2H-AlN, B(Al)-Li(Al), charge -1, spin 1/2, about C1 symmetry, nucleus: N with 1 B at 1.60 Å and 2 Al at 1.95 to 1.96 Å, with the most spin by DFT-HSE06 → a_iso(¹⁴N) 27.4 MHz, ¹⁴N dipolar HFCC A_dip (A∥ = A_iso + 2A_dip) 36.9 MHz, CQ(¹⁴N) 4.82 MHz, quadrupolar asymmetry parameter ηQ 0.45, spin density integrated over the atom's Voronoi cell 0.782 electrons, atomic s spin population ρs (PAW sphere) 0.020 electrons
hexagonal GaN, Sn(Ga)-H(i), charge +1, spin 1/2, about Cs symmetry, nucleus: N with 3 Ga at 1.95 to 1.97 Å and 1 Sn at 2.08 Å, 2.08 Å from the atom with the most spin by PBEsol on HSE06 geometries (remark: this charge is never the stable one) → a_iso(¹⁴N) 33.2 MHz, ¹⁴N dipolar HFCC A_dip (A∥ = A_iso + 2A_dip) 5.98 MHz, CQ(¹⁴N) 0.49 MHz, spin density integrated over the atom's Voronoi cell 0.123 electrons